- sulfur substituted for scandium at the coincidence-site-lattice (CSL) interface of Al$_{3}$Sc(111) and Ru(0001), occupying the Sc lattice site 1.9 Å from the boundary plane, 0.87 nm² of interface per impurity atom, 3:13 surface cell coincidence, in-plane misorientation 16.1°, Ru slab strained by 2.7% and 2.7%: r2SCAN meta-GGA (remark: not checked against measurements; an idealized interface, with no sites tried inside the Ru; the solute relaxes over 1 Å off that site) segregation energy from a substitutional site in bulk Al3Sc (negative if bound) -1.11 eV